Simulation summary

Sb-substituted polar orthorhombic Hf0.5Zr0.5O2 with Sb on 12.5% of cation sites and 3.12% of the O sites vacant to compensate it (σ = 0, single SQS configuration, Hf14Zr14Sb4O62) was studied in r2SCAN+rVV10, where its effective coordination number around Sb equals 4.7, its average length of bonds to Sb equals 2.142 Å, its effective coordination number around Hf equals 6.5, its average length of bonds to Hf equals 2.123 Å, its effective coordination number around Zr equals 6.4 and its average length of bonds to Zr equals 2.134 Å.